| crystal | case | functional | result |
|---|---|---|---|
| transition state of the gas-phase protolysis Ru(EtCp)(dmpd) + HI → Ru(EtCp)I + Hdmpd | singlet path, step 1 of 2; Hdmpd: 2,4-dimethyl-1,3-pentadiene, dmpd: 2,4-dimethylpentadienyl | ωB97X-D3(BJ) | length of the Ru–C bond that is cleaved in the reaction 2.14 Å; MBO of the Ru–C bond that breaks in the reaction 2.82; length of the H–I bond that is cleaved in the reaction 2.10 Å; MBO of the H–I bond that breaks in the reaction 0.47; Ru-I internuclear distance for the bond formed in going from reactants to products 3.80 Å; Mayer bond order for the ruthenium–iodine bond established in the course of the reaction 0.11 |
| the gas-phase protolysis Ru(dmpd)2 + HCOOH → Ru(HCOO)(dmpd) + Hdmpd | Hdmpd: 2,4-dimethyl-1,3-pentadiene, dmpd: 2,4-dimethylpentadienyl | ωB97X-D3(BJ) | r(Ru–C) of the reacting bond in the first reactant 2.15 Å; Mayer bond order of the reacting Ru-C bond in the first reactant 2.79; Ru partial charge in the first reactant (Hirshfeld scheme) 0.38 e; length of the reacting H–O bond in the second reactant 0.97 Å; Mayer bond order in reactant 2 of the H–O bond involved in the reaction 0.95 |
| intermediate of the gas-phase ligand exchange Ru(C2H5)Cp(CO)2 + AlH3 → RuH(C2H5)(CO)2 + AlH2Cp | singlet, with both the old and the new bonds | ωB97X-D3(BJ) | length of the Ru–C bond that is cleaved in the reaction 2.57 Å; MBO of the Ru–C bond that breaks in the reaction 0.49; length of the Al–H bond that is cleaved in the reaction 1.78 Å; MBO of the Al–H bond that breaks in the reaction 0.49; Ru-H internuclear distance for the bond formed in going from reactants to products 1.74 Å; Mayer bond order for the ruthenium–hydrogen bond established in the course of the reaction 0.43 |
| the gas-phase silylation Ru(CH3)Cp(CO)2 + SiH4 → Ru(SiH3)Cp(CO)2 + CH4 | - | ωB97X-D3(BJ) | r(Ru–C) of the reacting bond in the first reactant 2.12 Å; Mayer bond order of the reacting Ru-C bond in the first reactant 0.94; Ru partial charge in the first reactant (Hirshfeld scheme) 0.33 e; length of the reacting H–Si bond in the second reactant 1.48 Å; Mayer bond order in reactant 2 of the H–Si bond involved in the reaction 0.96 |
| transition state of the gas-phase protolysis Ru(EtCp)(dmpd) + CH3OH → Ru(CH3O)(dmpd) + EtCpH | singlet path; EtCpH: 1-ethylcyclopentadiene, dmpd: 2,4-dimethylpentadienyl | ωB97X-D3(BJ) | breaking Ru–C bond length 2.25 Å; Ru–C Mayer BO (bond being broken) 1.18; breaking H–O bond length 1.29 Å; H–O Mayer BO (bond being broken) 0.34; bond-forming Ru···O distance 2.04 Å; Mayer bond order between the bond-forming Ru and O atoms 0.43 |
| gas-phase reaction Ru(C2H5)Cp(CO)2 + cyclo[OSiH2OSiH2OSiH2] → Ru(OSiH2OSiH2OSiH2CH2CH3)Cp(CO)2 | second reactant: a molecular model of a siloxane ring of three Si; surface modeled: silica | ωB97X-D3(BJ) | Ru···C separation in the product after cleavage of this bond 4.50 Å; Ru-C Mayer BO (cleaved bond, product) 0.00; interatomic distance R(Ru-O) of the newly created bond in the product 2.06 Å; Ru–O Mayer bond order in the product (new bond) 0.60; interatomic distance R(Si-C) of the newly created bond in the product 1.86 Å; Si–C Mayer bond order in the product (new bond) 1.09 |
| gas-phase ligand exchange RuCp2 + Al(CH3)3 → Ru(CH3)Cp + Al(CH3)2Cp | - | ωB97X-D3(BJ) | r(Ru–C) of the reacting bond in the first reactant 2.17 Å; Mayer bond order of the reacting Ru-C bond in the first reactant 2.44; Ru partial charge in the first reactant (Hirshfeld scheme) 0.30 e; length of the reacting Al–C bond in the second reactant 1.96 Å; Mayer bond order in reactant 2 of the Al–C bond involved in the reaction 1.05; Hirshfeld charge on Al in the second reactant 0.59 e |
| gas-phase reaction Ru(EtCp)(dmpd) + Si(NH2)4 → Ru(NHSi(NH2)3)(EtCp) + Hdmpd | second reactant: a molecular model of an amino group; surface modeled: silicon nitride; Hdmpd: 2,4-dimethyl-1,3-pentadiene, dmpd: 2,4-dimethylpentadienyl | ωB97X-D3(BJ) | r(Ru–C) of the reacting bond in the first reactant 2.13 Å; Mayer bond order of the reacting Ru-C bond in the first reactant 2.96; Ru partial charge in the first reactant (Hirshfeld scheme) 0.34 e; length of the reacting H–N bond in the second reactant 1.01 Å; Mayer bond order in reactant 2 of the H–N bond involved in the reaction 0.95 |
| the gas-phase silylation Ru(MeCp)2 + SiH4 → Ru(MeCp)(SiH3) + MeCpH | MeCpH: 1-methylcyclopentadiene | ωB97X-D3(BJ) | r(Ru–C) of the reacting bond in the first reactant 2.16 Å; Mayer bond order of the reacting Ru-C bond in the first reactant 2.42; Ru partial charge in the first reactant (Hirshfeld scheme) 0.30 e; length of the reacting H–Si bond in the second reactant 1.48 Å; Mayer bond order in reactant 2 of the H–Si bond involved in the reaction 0.96 |
| product complex of the gas-phase protolysis RuCp2 + CH3OH → Ru(CH3O)Cp + CpH | singlet | ωB97X-D3(BJ) | length of the Ru–C bond that is cleaved in the reaction 2.12 Å; MBO of the Ru–C bond that breaks in the reaction 2.46; length of the H–O bond that is cleaved in the reaction 2.19 Å; MBO of the H–O bond that breaks in the reaction 0.00; Ru-O internuclear distance for the bond formed in going from reactants to products 2.04 Å; Mayer bond order for the ruthenium–oxygen bond established in the course of the reaction 0.67 |
| the gas-phase protolysis Ru(EtCp)(dmpd) + CH3OH → Ru(CH3O)(dmpd) + EtCpH | EtCpH: 1-ethylcyclopentadiene, dmpd: 2,4-dimethylpentadienyl | ωB97X-D3(BJ) | r(Ru–C) of the reacting bond in the first reactant 2.18 Å; Mayer bond order of the reacting Ru-C bond in the first reactant 2.23; Ru partial charge in the first reactant (Hirshfeld scheme) 0.34 e; length of the reacting H–O bond in the second reactant 0.96 Å; Mayer bond order in reactant 2 of the H–O bond involved in the reaction 0.98 |
| reactant complex of the gas-phase reaction Ru(C2H5)Cp(CO)2 + cyclo[OSiH2OSiH2OSiH2OSiH2] → Ru(OSiH2OSiH2OSiH2OSiH2CH2CH3)Cp(CO)2 | singlet; second reactant: a molecular model of a siloxane ring of four Si; surface modeled: silica | ωB97X-D3(BJ) | length of the Ru–C bond that is cleaved in the reaction 2.13 Å; MBO of the Ru–C bond that breaks in the reaction 0.91; length of the Si–O bond that is cleaved in the reaction 1.63 Å; MBO of the Si–O bond that breaks in the reaction 1.10; Ru-O internuclear distance for the bond formed in going from reactants to products 4.18 Å; Mayer bond order for the ruthenium–oxygen bond established in the course of the reaction 0.00 |
| transition state of the gas-phase protolysis RuCp2 + CH3OH → Ru(CH3O)Cp + CpH | singlet path | ωB97X-D3(BJ) | breaking Ru–C bond length 2.15 Å; Ru–C Mayer BO (bond being broken) 1.39; breaking H–O bond length 1.34 Å; H–O Mayer BO (bond being broken) 0.29; bond-forming Ru···O distance 2.07 Å; Mayer bond order between the bond-forming Ru and O atoms 0.46 |
| transition state of the gas-phase reaction Ru(C2H5)Cp(CO)2 + SiCl(OSiH3)3 → RuCpCl(CO)2 + Si(OSiH3)3(CH2CH3) | singlet path, step 1 of 2; second reactant: a molecular model of a chloride; surface modeled: silica | ωB97X-D3(BJ) | length of the Ru–C bond that is cleaved in the reaction 2.19 Å; MBO of the Ru–C bond that breaks in the reaction 0.72; length of the Si–Cl bond that is cleaved in the reaction 2.46 Å; MBO of the Si–Cl bond that breaks in the reaction 0.56; Ru-Cl internuclear distance for the bond formed in going from reactants to products 4.05 Å; Mayer bond order for the ruthenium–chlorine bond established in the course of the reaction 0.00 |
| reactant complex of the gas-phase reaction Ru(cyclo[CHCHCHCHN])(EtCp) + Si(OH)(NH2)3 → Ru(cyclo[CHCHCHCHN])(OSi(NH2)3) + EtCpH | singlet; second reactant: a molecular model of a silanol on nitride; surface modeled: silicon nitride; EtCpH: 1-ethylcyclopentadiene | ωB97X-D3(BJ) | length of the Ru–C bond that is cleaved in the reaction 2.15 Å; MBO of the Ru–C bond that breaks in the reaction 2.55; length of the H–O bond that is cleaved in the reaction 0.98 Å; MBO of the H–O bond that breaks in the reaction 0.89; Ru-O internuclear distance for the bond formed in going from reactants to products 3.77 Å; Mayer bond order for the ruthenium–oxygen bond established in the course of the reaction 0.00 |
| the gas-phase ligand exchange Ru(dmpd)2 + Al(CH3)3 → Ru(dmpd)(CH3) + Al(dmpd)(CH3)2 | dmpd: 2,4-dimethylpentadienyl | ωB97X-D3(BJ) | r(Ru–C) of the reacting bond in the first reactant 2.15 Å; Mayer bond order of the reacting Ru-C bond in the first reactant 2.79; Ru partial charge in the first reactant (Hirshfeld scheme) 0.38 e; length of the reacting Al–C bond in the second reactant 1.96 Å; Mayer bond order in reactant 2 of the Al–C bond involved in the reaction 1.05; Hirshfeld charge on Al in the second reactant 0.59 e |
| the transition state of the gas-phase protolysis Ru(EtCp)2 + HI → Ru(EtCp)I + EtCpH | singlet path; EtCpH: 1-ethylcyclopentadiene | ωB97X-D3(BJ) | breaking Ru–C bond length 2.16 Å; Ru–C Mayer BO (bond being broken) 2.04; breaking H–I bond length 2.53 Å; H–I Mayer BO (bond being broken) 0.13; bond-forming Ru···I distance 3.70 Å; Mayer bond order between the bond-forming Ru and I atoms 0.19 |